Calculated properties

Nb3MoRu (Cmcm)
functional: r2SCAN meta-GGA
bulk modulus B: 227 GPa

Er2MnIr3 (P63/mmc)
functional: r2SCAN meta-GGA
bulk modulus B: 176 GPa

Sr2BeO3 (Cmce)
functional: r²SCAN+rVV10
bulk modulus B: 111 GPa

Ba3Ag4Bi4 (Immm)
functional: r²SCAN+rVV10
bulk modulus B: 48 GPa

Al4CO4 (Cmc21)
functional: r2SCAN meta-GGA
bulk modulus B: 138 GPa

Ag2HgGeTe4 (I-42m)
functional: r²SCAN+rVV10
bulk modulus B: 46 GPa

xenotime-type ScAsO4
functional: r2SCAN meta-GGA
bulk modulus B: 162 GPa

TaMo3 (Fm-3m)
functional: r2SCAN meta-GGA
bulk modulus B: 257 GPa

BaGe3 (P63/mmc)
functional: r2SCAN meta-GGA
bulk modulus B: 36 GPa

Cu3InO6 (Cmmm)
functional: r2SCAN meta-GGA
bulk modulus B: 190 GPa

PbPdO2 (Imma)
functional: r2SCAN meta-GGA
bulk modulus B: 96 GPa

Pt31ZrS32 (Imm2)
functional: r2SCAN meta-GGA
bulk modulus B: 136 GPa

Ag2SiTeS2 (Imm2)
functional: r²SCAN+rVV10
bulk modulus B: 58 GPa

Li2Pd5Si (Cmcm)
functional: r2SCAN meta-GGA
bulk modulus B: 120 GPa

Zr15O29(TeO3) (P1)
functional: r2SCAN meta-GGA
bulk modulus B: 193 GPa

Mg3In5 (I4/mmm)
functional: r2SCAN meta-GGA
bulk modulus B: 46 GPa